First-principles data

PtAl2 [#225] (fluorite type, uniaxial deformation normal to (110), transverse strains held at zero) was studied in r2SCAN meta-GGA, where its lowest normal-mode frequency of a small supercell at tensile strain ε = 12% (centre-of-mass translations omitted, negative for an unstable mode) equals 1.30 THz and its lowest normal-mode frequency of a small supercell at tensile strain ε = 15% (centre-of-mass translations omitted, negative for an unstable mode) equals 0.85 THz.
MgF2 [#136] (rutile-type, [001] shear of (010) planes, otherwise stress-free) was studied in r2SCAN meta-GGA, where its minimum phonon frequency over q-points commensurate with a small supercell at a shear strain of 31.5% (excluding acoustic modes at Γ, imaginary given as negative) equals 2.83 THz.
Within r2SCAN meta-GGA, Rh [Fm-3m] (under a constant hydrostatic pressure of 4 GPa, in tension along [111], other stresses relaxed, stress and strain counted from the hydrostatic state) (remark: run without spin, though a magnetic state lies lower at the highest stress) is found to have a lowest normal-mode frequency of a small supercell at tensile strain ε = 5% (centre-of-mass translations omitted, negative for an unstable mode) of 2.84 THz and a lowest normal-mode frequency of a small supercell at tensile strain ε = 7.5% (centre-of-mass translations omitted, negative for an unstable mode) of 1.68 THz.
HfB2 [#191] (AlB2-type phase, under pure shear stress on (0001) along [2-1-10]) was studied in r2SCAN meta-GGA, where its minimum phonon frequency over q-points commensurate with a small supercell at a shear strain of 24.5% (excluding acoustic modes at Γ, imaginary given as negative) equals -1.28 THz.
Within r2SCAN meta-GGA, AlN [#216] (fully relaxed (111)[-1-12] shear deformation) (remark: past the first instability in r2SCAN) is found to have a minimum phonon frequency over q-points commensurate with a small supercell at a shear strain of 21% (excluding acoustic modes at Γ, imaginary given as negative) of 5.11 THz and a minimum phonon frequency over q-points commensurate with a small supercell at a shear strain of 31.5% (excluding acoustic modes at Γ, imaginary given as negative) of 2.72 THz.
Within r2SCAN meta-GGA, RhSi [P213] (B20 structure, in tension along [110], other stresses relaxed) is found to have a lowest zone-centre optical phonon frequency at 10% tensile strain, negative if imaginary of 1.86 THz.
Within r2SCAN meta-GGA, AlAs [#216] (constant hydrostatic P = 4 GPa, tension ∥ [100], other σ_ij relaxed, σ and ε referenced to the state under P alone) is found to have a lowest normal-mode frequency of a small supercell at tensile strain ε = 20% (centre-of-mass translations omitted, negative for an unstable mode) of 1.99 THz and a lowest normal-mode frequency of a small supercell at tensile strain ε = 25% (centre-of-mass translations omitted, negative for an unstable mode) of 1.72 THz.
VAl3 [#139] (D0₂₂, ideal tension in [100], relaxed transverse and shear stresses) was studied in r2SCAN meta-GGA (remark: run without spin, though a magnetic state lies lower at the highest stress), where its lowest normal-mode frequency of a small supercell at tensile strain ε = 10% (centre-of-mass translations omitted, negative for an unstable mode) equals 3.63 THz and its lowest normal-mode frequency of a small supercell at tensile strain ε = 12.5% (centre-of-mass translations omitted, negative for an unstable mode) equals 2.11 THz.
Within r2SCAN meta-GGA, NbAl3 [I4/mmm] (D022 structure, under a constant hydrostatic pressure of 4 GPa, in tension along [100], other stresses relaxed, stress and strain counted from the hydrostatic state) (remark: past the first instability in r2SCAN) is found to have a lowest normal-mode frequency of a small supercell at tensile strain ε = 15% (centre-of-mass translations omitted, negative for an unstable mode) of -1.50 THz.
Within r2SCAN meta-GGA, CdTe [#216] (under uniaxial tension along [211], all other stress components relaxed) is found to have a lowest normal-mode frequency of a small supercell at tensile strain ε = 17.5% (centre-of-mass translations omitted, negative for an unstable mode) of 0.76 THz.
Ag3Sn [#59] (Strukturbericht D0_a, b < c < a setting, shearing along [010] on (001), other stresses held at zero) was studied in r2SCAN meta-GGA, where its minimum phonon frequency over q-points commensurate with a small supercell at a shear strain of 10.5% (excluding acoustic modes at Γ, imaginary given as negative) equals 1.56 THz.
Within r2SCAN meta-GGA, AuSn [#194] (NiAs-type phase, under pure shear stress on (0001) along [2-1-10]) is found to have a minimum phonon frequency over q-points commensurate with a small supercell at a shear strain of 14% (excluding acoustic modes at Γ, imaginary given as negative) of 0.82 THz.
RuSi [#221] (fully relaxed (123)[-1-11] shear deformation) was studied in r2SCAN meta-GGA (remark: past the first instability in r2SCAN), where its minimum phonon frequency over q-points commensurate with a small supercell at a shear strain of 17.5% (excluding acoustic modes at Γ, imaginary given as negative) equals -2.20 THz.
ZrN [#225] (constant hydrostatic P = −2 GPa, tension ∥ [100], other σ_ij relaxed, σ and ε referenced to the state under P alone) was studied in r2SCAN meta-GGA (remark: past the first instability in r2SCAN), where its lowest normal-mode frequency of a small supercell at tensile strain ε = 10% (centre-of-mass translations omitted, negative for an unstable mode) equals -1.83 THz.